Q: What does DFT-r2SCAN give for CaNiRhGe2 (space group I-4m2)?
A: The nearest neighbours (Ni–Ge) is 2.41 Å, the nearest neighbours (Rh–Ge) is 2.41 Å and the nearest neighbours (Ca–Ge) is 3.15 Å.

Q: What does DFT-r2SCAN give for Ni3GaSn5 (space group C2/m)?
A: The nearest neighbours (Ni–Ga) is 2.41 Å and the nearest neighbours (Ni–Sn) is 2.46 Å.

Q: What does r2SCAN+rVV10 give for C15H19IN2O4S2 (space group P1)?
A: The nearest neighbours (C–S) is 1.68 Å and the nearest neighbours (H–I) is 2.59 Å.

Task: estimate the r2SCAN+U result for GdV(PO4)2 (space group C2).
Answer: nearest neighbours (P–O) 1.51 Å, nearest neighbours (V–O) 1.91 Å and nearest neighbours (Gd–O) 2.35 Å

Task: estimate the r2SCAN+U result for Mn2(AsO4)(OH) (space group Pnnm).
Answer: nearest neighbours (H–O) 0.97 Å, nearest neighbours (As–O) 1.69 Å and nearest neighbours (Mn–O) 2.10 Å

Task: estimate the DFT-r2SCAN result for CrZnAl2 (space group I4/mmm).
Answer: nearest neighbours (Al–Al) 2.70 Å and nearest neighbours (Cr–Zn) 2.70 Å

Q: What does DFT-r2SCAN give for Hf4V2Al3C3 (space group C2/c)?
A: The nearest neighbours (V–C) is 2.06 Å, the nearest neighbours (Hf–C) is 2.23 Å and the nearest neighbours (Al–Al) is 2.73 Å.

Q: What does r2SCAN+rVV10 give for KIF (space group I4/mmm)?
A: The nearest neighbours (K–F) is 2.55 Å and the nearest neighbours (I–F) is 2.61 Å.

Q: What does DFT-r2SCAN give for LaPdScS3 (space group P21/m)?
A: The nearest neighbours (Pd–S) is 2.44 Å, the nearest neighbours (Sc–S) is 2.54 Å and the nearest neighbours (La–S) is 2.90 Å.

Q: What does DFT-r2SCAN give for Ca3Au (space group P21/m)?
A: The nearest neighbours (Ca–Au) is 2.98 Å.

Q: What does DFT-r2SCAN give for Pu3Cl3F5 (space group P-62m)?
A: The nearest neighbours (Pu–F) is 2.38 Å and the nearest neighbours (Pu–Cl) is 2.76 Å.

Q: What does r2SCAN+rVV10 give for La3GeTe2 (space group Immm)?
A: The nearest neighbours (La–Ge) is 3.06 Å and the nearest neighbours (La–Te) is 3.21 Å.